First-principles data

Cd2 S3 Zn1 (space group No. 36) by DFT (r2SCAN) -> cell length a 4.016 Å, unit-cell edge length b 21.16 Å, cell parameter along the c axis 6.581 Å, ρ_calc 4.588 g/cm^3, average nearest-neighbor distance 2.438 Å